Simulation summary

Within r2SCAN's bands fitted to HSE06's (with spin-orbit coupling), β-NaFeO2-type magnesium silicon nitride is found to have a HSE06+SOC band gap of the bands used of 5.60 eV.
Sc₄O (space group Cmce) was studied in DFT (PBEsol), where its shear modulus equals 39 GPa and its Young modulus equals 100 GPa.
karrooite (MgTi2O5) (space group Cmcm) (temperature: 300) was studied in Boltzmann equation in r2SCAN+U, where its average κ_lat (r2SCAN+U, 300 K) equals 10.76 W m-1 K-1, its lattice thermal conductivity along the least conductive direction at room temperature (BTE, r2SCAN+U) equals 10.08 W m-1 K-1, its r2SCAN+U Boltzmann-transport phonon thermal conductivity anisotropy factor (highest/lowest direction) at room temperature equals 1.15, its mean relative phonon linewidth at room temperature (BTE, r2SCAN+U) equals 2.59 % and its off-diagonal share of the phonon thermal conductivity at room temperature in an r2SCAN+U BTE calculation equals 6.29 %.
Within r2SCANh, Cu₂CoSiO₅ (space group C2/m) is found to have a calculated bandgap energy of 2.46 eV.
Cu₂GaTe₃ (space group Cc) was studied in Boltzmann equation in r2SCAN, where its average frequency-normalised phonon linewidth at room temperature (Boltzmann transport, r2SCAN) equals 0.99 %.
Within DFT (r2SCAN), Ag₂HgSnSe₂S₂ (space group C2) is found to have an atomic volume of 26.4 Å3/atom.
Within Boltzmann equation in r2SCAN, Al4GeO8 (space group C2/m) is found to have a wave-like tunneling fraction of the lattice thermal conductivity at room temperature from the Boltzmann transport equation with r2SCAN of 1.81 %, a max/min LTC anisotropy at room temperature (DFT-r2SCAN + BTE) of 2.54, a smallest principal value of the lattice thermal conductivity tensor at room temperature from the Boltzmann transport equation with r²SCAN of 16.27 W m-1 K-1, an average frequency-normalised phonon linewidth at room temperature (Boltzmann transport, r2SCAN) of 0.83 % and an average κL (r2SCAN, 300 K) of 26.95 W m-1 K-1.
Within DFT (r2SCAN), Ti₂NbBi (space group P4/mmm) is found to have an electron velocity at the Fermi level of 3.83 10⁵ m/s, an a-axis plasma frequency of 3.44 eV, a b-axis plasma energy ħω_p of 3.44 eV and a ħω_p,c of 4.60 eV.